Computed values

Li3AgI4 [Pc] by HLE16 => m_h* (harmonic average over directions) 1.470 m_0
CB4Cl6O [R3m], +1.5% shear strain between [0001] and [11-20] by PBEsol+D3(BJ) (remark: doubtful) => m_h* (harmonic average over directions) 4.220 m_0